formula	symmetry	case	functional	remark	result
lone Ti adatom on stepped Os(0001) at the B step (triangular microfacet)	-	-	PBEsol	the same calculation in r2SCAN+rVV10 missed its lab check on metal adatoms	E_ads at the step foot (vs. free atom, negative = bound) -7.260 eV
amorphous In-Ga-Zn oxide (In:Ga:Zn = 2:3:1)	-	Ga atom (bonded to 4 O; 3.94 Å from the defect) at an O vacancy with one H 2.5 Å away (charge -1; as H on metal; the missing O was bonded to 2 Ga and 1 Zn; the metals nearest to the vacant site are Ga at 1.4 Å, Zn at 1.6 Å, Ga at 2.9 Å, Ga at 3.4 Å and Zn at 3.4 Å)	LAK on r²SCAN geometries	such values missed their lab check; a learned potential made the glass; metals trap two of the electrons, and in HSE06 such forms are almost never as stable as charge +1; the sign means little, as η is near 1	C_Q(⁷¹Ga) -7.6 MHz
CH3CH(CH3)OH* → CH3CH(CH3)O* + H*, Ru(0001), 3.1 Me-amd nm⁻² precoverage	-	1.59 nm² cell, Me-amd: N,N'-dimethylacetamidinate	optB88-vdW//rev-vdW-DF2	the same calculation in rev-vdW-DF2 missed its lab check on clean surfaces' barriers	reaction barrier measured from the adsorbed reactant 0.79 eV; E_TS relative to the gas-phase reactant 0.26 eV
Al3Ir	P6_3/mmc	free-standing 0.43 nm thick (11-20) film, 2 atomic layers, 300 K, current along [0001]	PBEsol on rescaled r²SCAN geometries	not checked against measurements	ballistic-limit G/W 3.05 G₀/nm; ballistic conductance per unit area 0.554 ×10¹⁵ S/m²; Sharvin conductance per unit area relative to the bulk value 1.41; electrical conductivity normalized to the bulk value for the same constant relaxation time 1.44
alpha-Al2O3	R-3c	complex formed by Ga at the Al position and La at the Al position (GaAl–LaAl), charge -1, spin 1/2, about C1 symmetry, nucleus: La with 10 O at 2.13 to 3.04 Å, part of the defect, 3.31 Å from the atom with the most spin	PBEsol on HSE06 geometries	this charge is never the stable one	local spin population from Voronoi analysis 0.006 electrons
O vacancy near the interface of orthorhombic HfO2(100) on amorphous SiO2	-	0.3 Å into the orthorhombic HfO2 from interface 1	r²SCAN	one site in one model; the same calculation in HSE06 missed its lab check	trap level E_t(0/-1) referenced to E_V of orthorhombic HfO2 4.18 eV; trap level E_t(-1/-2) referenced to E_V of orthorhombic HfO2 4.34 eV
clean monoclinic HfO2(-111) slab	-	O atom (bonded to C) of intact adsorbed CO, coverage 0.76 per nm²	r²SCAN on r²SCAN+rVV10 geometries	-	atoms-in-molecules (AIM) charge on O in the ground state -1.11 e
diamond (C)	-	Be-vacancy complex (BeC–VC), charge +1, spin 1/2, about Cs symmetry, nucleus: C with 4 C at 1.53 to 1.56 Å, 5.97 Å from the atom with the most spin, mean of 2 alike	HSE06	may not be the lowest state of this charge	A(¹³C) principal value (smallest in magnitude) 10.5 MHz; ¹³C hyperfine tensor eigenvalue with the second-largest absolute value 10.6 MHz; largest-magnitude principal value of the ¹³C hyperfine tensor 17.8 MHz; core-polarization contribution to the ¹³C isotropic hyperfine coupling constant -2.20 MHz
clean (110) surface of tungsten	-	O atom (bonded to C, and to W of the surface; one of 2 alike) of intact adsorbed tricarbonyl(1,3-cyclohexadiene)ruthenium, coverage 0.88 per nm²	r²SCAN+rVV10	partly dissociated, with a bond stretched by over 18%	r(O-C) 1.33 Å; adsorbate–surface O–W bond length 2.03 Å; height z (z = 0 at the top heavy atom of the adsorbate-free surface) 2.1 Å
Hf2Si2O5N2 glass	-	one triplet O2 molecule, at one cell's bottleneck, in a ring of 2 Hf, 4 Si, 2 N and 4 O atoms, centred 1.84 Å from the nearest atom of the undisturbed glass, closest contact O to O 2.32 Å	rev-vdW-DF2 on r²SCAN+rVV10 geometries	not checked against measurements; a learned potential made the glass; the search can miss sites where the gas takes an electron or reacts; for the intact gas, which may also react with the glass	activation energy for permeation, from the gas phase to the top of the easiest path through the glass 2.41 eV
ZrSiO4	I41/amd	La on Zr's site next to N on O's site, charge 0, spin 1, about Cs symmetry, nucleus: O with 1 Si at 1.58 Å, 1 Zr at 2.15 Å and 1 La at 2.47 Å, 2.67 Å from the atom with the most spin	HSE06	the ground state is unsure	¹⁷O A-tensor eigenvalue of smallest magnitude -0.32 MHz; principal component of A(¹⁷O) with the second-largest magnitude 2.36 MHz; oxygen-17 hyperfine interaction tensor eigenvalue farthest from zero -4.33 MHz; core contribution to the ¹⁷O Fermi contact term 2.26 MHz
anatase TiO2 co-doped with 1 Y and 1 Sb on Ti sites per 16 formula units	-	lowest arrangement found, stress-free, space group C2, the ideal anatase cell's axes a ≤ b, single domain at 0 K and fixed strain	PBEsol	the same calculation in r2SCAN+rVV10 missed its lab check; the cell is polar, so this may be a frozen ferroelectric's response	mean static relative permittivity 47.7; static κ along the a axis 58.5; b-axis static k value 58.5; static ε_r along c 26.3